First-principles data

PBE0-D3(BJ)/SMD//B3LYP-D4 with no outer waters and a literature proton hydration energy predicts that the reaction [Ga(HO2)(H2O)5]²⁺ ⇌ [Ga(HO2)(OH)(H2O)4]⁺ + H⁺ in aqueous solution (ligand, in any protonation state: peroxide) (remark: the same calculation in ωB97M-V/SMD missed its lab check; the method's mean absolute error on like measurements is 4.1 log units) has a pKa at 25 °C of 0.6. ωB97M-V/SMD//B3LYP-D4 with 12 explicit outer waters plus a DLPNO-CCSD(T) correction found without them predicts that the conversion of [SnCl2(H2O)2] to [SnCl2(OH)]⁻ in water by H⁺ dissociation coupled with H2O elimination (remark: the same calculation in ωB97M-V/SMD missed its lab check; the method's mean absolute error on like measurements is 1.9 log units) has a pKa at 25 °C of 0.7.